First-principles data

formula & case & functional & remark & result \\
\hline
amorphous SiO$_{2}$ with 4.1 OH groups per square nanometer & reaction O-H* + O-SiI3* → (O)2SiI2* + HI (later ligand exchange; following O-H* + SiI4 → O-SiI3* + HI; the grafted Si is bonded to one O of the surface), 1.45 nm² surface cell & r²SCAN+rVV10 & one patch of a glass that a learned potential made & Si–O distance for the bond formed in the reaction, in the product 1.65 Å \\
hydroxylated α-Al$_{2}$O$_{3}$(0001) slab carrying 15.3 bridging OH groups per square nanometre & reaction O-H* + (O)2SiH2* → (O)3SiH* + H2 (later ligand exchange; following O-H* + SiH2Cl2 → O-SiH2Cl* + HCl and then O-H* + O-SiH2Cl* → (O)2SiH2* + HCl; the grafted Si is bonded to two O of the surface), 1.37 nm² supercell & r²SCAN+rVV10 & - & final length of the Si-O bond formed in the reaction 1.64 Å \\